{"formula": "PdAuZn", "sg": "Cm", "xc": "HSE06", "bulk modulus B_0 [GPa]": 144}
{"formula": "PbZn4Te2Se3", "sg": "Cm", "xc": "r2SCAN", "bulk modulus B_0 [GPa]": 45}
{"formula": "HfNiAs", "sg": "P6_3/mmc", "xc": "HSE06", "elastic stiffness constant C33 [GPa]": 221.2, "elastic stiffness constant C44 [GPa]": 91.07, "ν_VRH": 0.298, "isotropic aggregate V_P [km s⁻¹]": 5.015, "transverse elastic wave velocity in the polycrystal [km s⁻¹]": 2.688, "Debye temperature from elastic constants [K]": 358.1}
{"formula": "Al5Bi3Se3", "sg": "Pmm2", "xc": "PBEsol", "modulus of rigidity (Hill average) [GPa]": 15.75, "Young's modulus (Voigt–Reuss–Hill average) [GPa]": 40.13, "maximum zone-centre phonon frequency ω_max of the modelled cell [1/cm]": 398.2, "ν_VRH": 0.274, "isotropic aggregate V_P [km s⁻¹]": 3.157, "transverse elastic wave velocity in the polycrystal [km s⁻¹]": 1.762}